Calculated properties

CuSeS [P213] by r²SCAN => shear modulus μ 32 GPa, elastic modulus (E) 85 GPa